First-principles data

YClBr2 (C2/m) by HSE06+D3 -> average volume per atom 35.3 Å³ per atom